Computed values

[r2SCAN+rVV10] H-covered NbN(100) at a coverage of 1.3 H atoms/nm², starting from the clean surface, surface area of 0.78 nm² per cell (remark: from a provisional projection): average H–Nb ICOHP of added H bonded to 1 Nb = -3.74 eV, ICOBI_avg (H–Nb) for added H with 1 H–Nb bonds = 0.73